First-principles data

DFT-r2SCAN run on Ni₂Si (Pnma, No. 62), C at an interstitial site (Cᵢ) (remark: not checked against measurements) finished: relative formation energy of C (most stable site = 0) under extreme Ni-rich conditions, at which a native defect forms at no energy cost = 0.96 eV, relative formation energy of C (most stable site = 0) under extreme Si-rich conditions, at which a native defect forms at no energy cost = 0.27 eV, formation energy relative to the most stable C site, at the midpoint of the chemical potential range = 0.00 eV
DFT-HSE06 run on O vacancy decorated with H and F near the interface of amorphous HfO₂ on amorphous In₃GaZn₂O₈, at a depth of 0.5 Å in amorphous In₃GaZn₂O₈ from interface 1 (remark: one site in one model; a lower structure may be missing; not checked against measurements) finished: passivation energy E_pass with H₂ and F₂ molecules as atom reservoirs, negative for exothermic, at mid-gap EF of amorphous In₃GaZn₂O₈ = -5.43 eV, passivation reaction energy (negative if exothermic) from HF (Fermi level at mid-gap of amorphous In3GaZn2O8) = -2.53 eV
CCSD(T)//ωB97X-D3(BJ) run on gas-phase dissociation Si(NMe2)(OH) → Si(OH) + NMe2 (remark: not checked against measurements) finished: bond dissociation energy (BDE) at 0 K = 4.06 eV
DFT-r2SCAN run on WC (P-6m2), Mn on C's site (remark: not checked against measurements) finished: heat of solution of manganese (references: bulk Mn, diamond-phase carbon) = 5.68 eV
transition-state theory on r2SCAN+rVV10 run on Cl-terminated Si(110), reaction SiH4(g) + Cl* → SiH3* + HCl(g) (exchange with a surface group; the two bonds swap partners) at a surface Si atom, surface supercell of 1.25 nm² (remark: not checked against measurements; includes the strain of a crowded layer) finished: decadic logarithm of the rate per available site in 1/s, from the gas phase over the barrier, at 1 Torr and 400 °C = -23.6, decadic logarithm of the rate per available site in 1/s, from the gas phase over the barrier, at 1 Torr and 600 °C = -17.5, decadic logarithm of the rate per available site in 1/s, from the gas phase over the barrier, at 1 Torr and 800 °C = -13.7, decadic logarithm of the rate per available site in 1/s, from the gas phase over the barrier, at 1 Torr and 1000 °C = -11.0
r2SCAN-D4//ωB97X-D3(BJ) run on gas-phase electron-impact dissociative ionization Hf(O)H₂ + e⁻ → Hf(O)H⁺ (rearranged) + H + 2e⁻ (remark: not checked against measurements) finished: thermodynamic threshold energy at 0 K = 10.31 eV
transition-state theory on optB88-vdW//r2SCAN+rVV10 run on SiOCH, modeled as methylated amorphous SiO₂ with 2.8 Si-CH₃ and 1.4 OH per nm², reaction O-H* + benzaldehyde → O-(benzaldehyde·H)*, in-plane cell area 1.45 nm², pressure of the gas 10 Pa (remark: r2SCAN+rVV10 missed its lab check on sticking probabilities; a lower, reacted state exists; one patch of a glass that a learned potential made; the product can fall back, so it assumes a further step that takes 1 s; the slab may have a lower form) finished: log10 of the net rate per site in s⁻¹ at 150 °C, for this reaction in the absence of competing ones = -8.3, log10 of the net rate per site in s⁻¹ at 250 °C, for this reaction in the absence of competing ones = -9.4, log10 of the net rate per site in s⁻¹ at 350 °C, for this reaction in the absence of competing ones = -10.2, log10 of the net rate per site in s⁻¹ at 450 °C, for this reaction in the absence of competing ones = -10.7
r2SCAN+rVV10 run on F adsorbed at 7.9 nm⁻² on Ru(0001) bearing a 0.25 ML (2×2) adlayer of hcp-site O, reaction 1/2 F2(g) → F(surface), cell area 1.01 nm² (remark: this method missed its lab check) finished: mean differential reaction energy over the range from zero to this coverage = -3.14 eV, mean ΔE_rxn from 4.0 nm⁻² up to this coverage = -3.11 eV
HSE06 on r2SCAN geometries run on amorphous multicomponent oxide with In, Ga and Zn cations in a mole ratio of 2:3:1, Zn atom (bonded to 4 O; 3.14 Å from the defect) at an O vacancy holding two H (charge 0; as two H on metals; the missing O was bonded to 1 In and 2 Ga; nearest metals Ga at 1.8 Å, In at 2.1 Å, Ga at 2.5 Å, Zn at 3.3 Å and Ga at 3.4 Å) (remark: such values missed their lab check; a learned potential made the glass) finished: ⁶⁷Zn quadrupolar coupling constant C_Q = 16.4 MHz
ωB97M-V//ωB97X-D3(BJ) run on the gas-phase dissociative electron attachment e⁻ + GaMe(hfac) → GaMe + hfac⁻, hfac: hexafluoroacetylacetonato (remark: not checked against measurements) finished: thermodynamic threshold energy at 0 K = -0.76 eV
harmonic transition-state theory on rev-vdW-DF2 run on the reaction Al(C2H5)2(acac)* → Al(C2H5)2* + acac* on Al/Rh-terminated RhAl(110), acac: acetylacetonate (remark: this method missed its lab check on barriers; only an estimate, as no saddle converged) finished: log10 k_fwd (s⁻¹) at 200 °C = 2.4, log10 k_fwd (s⁻¹) at 300 °C = 4.6, log10 k_fwd (s⁻¹) at 400 °C = 6.1, log10 of the reverse rate constant in s⁻¹ at 300 °C, per site at unit coverages = 9.4, reactive sticking coefficient at 300 °C (log10) = -2.0
r2SCAN+rVV10 run on H-saturated Ge(100)-2×1 (two H per dimer, one on each Ge), band of the C-H stretch of CH2 bonded to C and N (the higher in wavenumber of 2 such; one mode per cell) at the reacting site after the step Ge-H* + Hf(NEtMe)4 → Ge-Hf(NEtMe)3* + HNEtMe, simulation cell of 1.3 nm² (remark: the product may have lower forms) finished: harmonic frequency = 3036 1/cm, band position with Morse anharmonic correction = 2905 1/cm, harmonic wavenumber with deuterium substituted for hydrogen = 2246 1/cm
DFT-r2SCAN run on wurtzite AlN, Se atom occupying a N lattice site (Se_N), charge state +1 finished: d(Se–Al) for the 3 closest Al atoms = 2.27 angstrom, spring constant along the Se–Al axis for each of the 3 nearest Al atoms = 10.8 eV/Å², d(Se–Al) for the 4th nearest Al atom = 2.34 angstrom, bond-stretching force constant k between Se and its 4th closest Al atom = 7.4 eV/Å²
PBEsol ΔSCF on r2SCAN+rVV10 geometries run on clean W(110), Si atom (in C3H9Si; bonded to 3 C, and to 3 W of the surface) of reacted SiMe3Cl (split into C3H9Si (on W) and Cl (on W)), adsorbate coverage of 0.88 per nm² (remark: not checked against measurements; other products may be lower) finished: Si 2p3/2 core-level shift relative to Si bonded to 3 C and Cl in gas-phase SiMe3Cl (adsorbate-free surface's work function added) = -2.03 eV
B3LYP-D4/C-PCM run on first intermediate in the aqueous cleavage of the Si-O bond of Si(OSiH3)F2-OSiH3 (a cluster model of SiO2) by water (helped by HF), 3 further explicit waters, etchant at 1 mol/L, associative path; at this point: adduct finished: length of the Si–O bond to the leaving group = 1.639 angstrom
RPBE ΔSCF on r2SCAN+rVV10 geometries run on bare RuAl(110), Cl atom (bonded to Si, and to Ru of the surface; one of 2 alike) of intact adsorbed SiH2Cl2, coverage 1.00 per nm² (remark: its lab check passed, but had no case like this; at best metastable, as a reacted form is lower) finished: binding energy of the Cl 2p3/2 photoemission line (zero at the Fermi level, calibrated using one measured line) = 200.56 eV
r2SCAN (VASP) run on SiC (P6₃mc, No. 186), C on Si's site at the quadruple Shockley stacking fault (4,4) on (0001), 4H polytype, Zhdanov symbol read towards the Si-terminated face, charge state q = 0 (remark: not checked against measurements) finished: stacking-fault segregation energy (site closest to the fault plane, bulk k-site reference, negative if favorable) = 0.037 eV, ΔE_seg (most stable site near the fault vs. bulk cubic site, < 0 if bound) = -0.013 eV
r2SCAN+rVV10 run on initially bare bixbyite In2O3(111), after replacing 6.8 O per nm² by 2 Br each, reaction O(surface) + Br2(g) → 2 Br(surface) + 1/2 O2(g), 1.78 nm² cell (remark: not checked against measurements; a rebuilt layer, which a real surface needn't reach) finished: mean differential reaction energy over the range from zero to this coverage = -0.39 eV
r2SCAN+rVV10 run on clean amorphous InGaZnO₄ surface, C atom (in CF; bonded to F, and to O and Ga of the surface) of reacted CF2 (split into CF (on Ga and O) and F (on Ga and Zn)), adsorbate coverage of 0.86 per nm² (remark: one small patch, and a learned potential made the glass; other products may be lower) finished: bond length d(C-F) = 1.32 angstrom, adsorbate–surface C–O bond length = 1.22 angstrom, adsorbate–surface C–Ga bond length = 2.04 angstrom, vertical distance above the highest heavy atom of the adsorbate-free surface = 0.0 angstrom
r2SCAN+rVV10 run on Al cluster with 4 atoms on Ag(111), non-reacted adsorption configuration (remark: this method missed its lab check) finished: energy of the heaped or upright form less the flat-lying form = 0.61 eV
DFT-PBEsol run on Mo3Al (Pm-3n), randomly placed Mo vacancies, 6.2 per 100 lattice sites, or 8% of the Mo sites finished: N(EF) = 0.54 states/(eV atom)
HSE06-D3(BJ)//r2SCAN+rVV10 run on amorphous Al₂O₃ with 7.2 OH per 100 Å² of surface, MoO2Cl2 adsorbed on a full inhibitor layer of HCOOH (bound by HCOOH + OH* → CHO2* + H2O; 4.5 per nm²), supercell area of 1.11 nm² (remark: not checked against measurements; one patch of a glass that a learned potential made; the slab has a lower form) finished: energy change on adsorption of the intact molecule (negative if bound) = -1.10 eV
optB88-vdW//rev-vdW-DF2 run on decomposition OH* → H* + O* on the Si-terminated RhSi(011) slab (MnP prototype, axes b < a < c) (remark: not checked against measurements) finished: ΔrE for separately adsorbed species = 1.00 eV
PBEsol on HSE06 geometries run on sinoite (Si₂N₂O), N antisite on the O site (N_O), charge 0, spin 1/2, about Cs symmetry, nucleus: Si with 1 O at 1.62 Å and 3 N at 1.72 Å, 4.17 Å from the atom with the most spin, mean of 2 alike finished: atomic spin population (Voronoi partitioning) = 0.004 electrons
PBEsol + non-self-consistent spin-orbit coupling on rescaled r2SCAN geometries run on Ir (Fm3̄m, No. 225), free-standing 3 nm thick (110) film, thickness 22 ML, temperature 300 K, current direction [11̄0] (remark: not checked against measurements) finished: ballistic Landauer conductance per unit width at μ − EF = -0.2 eV = 51.8 G₀/nm, ballistic Landauer conductance per unit width at μ − EF = -0.1 eV = 53.0 G₀/nm, ballistic Landauer conductance per unit width at μ − EF = +0.1 eV = 54.2 G₀/nm, ballistic Landauer conductance per unit width at μ − EF = +0.2 eV = 54.9 G₀/nm
RPA@PBEsol//r2SCAN+rVV10 run on atomic hydrogen adsorbed on the clean (111) facet of Pd, 0.95 adsorbates per nm² finished: adsorption energy (negative if bound) = -2.85 eV
rev-vdW-DF2//r2SCAN+rVV10 run on Cl-covered Si(001)-2×1, neutral Te atom on Si's site, surface supercell of 2.36 nm² (remark: r2SCAN+rVV10 missed its lab check; includes a rearrangement of the surface) finished: surface-layer segregation energy, referenced to the ninth layer, negative if favourable = -1.27 eV, segregation energy from layer 9 to layer 3 (beneath a dimer row), negative if favorable = -0.23 eV
PBEsol (partly with r2SCAN force constants) + T-matrix and Boltzmann transport run on monoclinic ZrO₂ (P2₁/c, No. 14), H atom occupying an O lattice site (H_O), O site with CN = 3, q = +1, defect conc. 1E20/cm3, excl. free-carrier scattering (remark: the same calculation in r2SCAN missed its lab check on dopants that give free carriers; the defect's scattering is probably a little low; the host's anharmonic force constants fit less well than usual) finished: average phonon-defect scattering rate at 1.5 THz = 0.58 ns⁻¹, average phonon-defect scattering rate at 2 THz = 1.9 ns⁻¹, average phonon-defect scattering rate at 3 THz = 13 ns⁻¹, average phonon-defect scattering rate at 4 THz = 40 ns⁻¹, average phonon-defect scattering rate at 6 THz = 52 ns⁻¹, average phonon-defect scattering rate at 8 THz = 65 ns⁻¹
HSE06 on r2SCAN geometries run on amorphous multicomponent oxide with In, Ga and Zn cations in a mole ratio of 1:3:2, Zn atom (bonded to 4 O; 3.05 Å from the defect) at an O vacancy (charge +2; the missing O was bonded to 3 Ga; nearest metals Ga at 1.9 Å, Ga at 1.9 Å, Ga at 2.4 Å, Zn at 2.7 Å and Zn at 3.1 Å) (remark: such values missed their lab check; a learned potential made the glass; the sign means little, as η is near 1) finished: ⁶⁷Zn quadrupolar coupling constant C_Q = -30.0 MHz
RPBE//rev-vdW-DF2 run on H-transfer step from adsorbed CHC(O)O to the Mo(321) surface, CHC(O)O* → CC(O)O* + H* finished: forward activation barrier from the adsorbed reactant = 0.45 eV
rev-vdW-DF2 run on dissociation of adsorbed cyclo[CH(SiH₂)CHCHCHCH] into adsorbed Cp and SiH₂ on Si-terminated IrSi(011) (lattice parameters b < a < c) (remark: this method missed its lab check; the saddle is mainly another motion than the bond's breaking) finished: forward activation barrier from the adsorbed reactant = 0.61 eV
collision-limit rate theory on PW6B95-D3(BJ)//ωB97X-D3(BJ) run on gas-phase reaction HfCl4 + SiH(OSiH3)3 → Hf(Si(OSiH3)3)Cl3 + HCl, second reactant: a molecular model of a hydride; surface modeled: silica (remark: not checked against measurements; no saddle was found, and the real rate may be far lower; the new group bends back onto the metal, which a surface may not allow; one step's saddle wasn't found in DFT) finished: log10 of the upper-bound bimolecular rate constant in cm³/(molecule·s) at 100 °C (high-pressure limit) = -39.9, log10 of the upper-bound bimolecular rate constant in cm³/(molecule·s) at 200 °C (high-pressure limit) = -33.6, log10 of the upper-bound bimolecular rate constant in cm³/(molecule·s) at 300 °C (high-pressure limit) = -29.6, log10 of the upper-bound bimolecular rate constant in cm³/(molecule·s) at 400 °C (high-pressure limit) = -26.7